GGA-PBEsol predicts that Co on the Si site at the (112)[1-10] symmetric tilt grain boundary in C11b WSi2 (1 solute atom per 0.82 nm²) (remark: not checked against measurements; the solute relaxes over 1 Å off that site) has a segregation energy from a substitutional site in bulk WSi2 (negative if bound) (most stable site) of -1.31 eV.
r2SCAN meta-GGA predicts that substitutional C on Si sites at the WSi2(110)/TiN(111) interface (tetragonal WSi2, N-terminated TiN) (substitutional solute on the Si sublattice at 2.0 Å from the interfacial plane, 0.71 nm² per solute, 4:9 supercell matching, rotation 0.2°, in-plane strain in TiN of 1.2% and 0.4%) (remark: not checked against measurements; an idealized interface, with no sites tried inside the TiN) has a segregation energy from a substitutional site in bulk WSi2 (negative if bound) of -0.88 eV.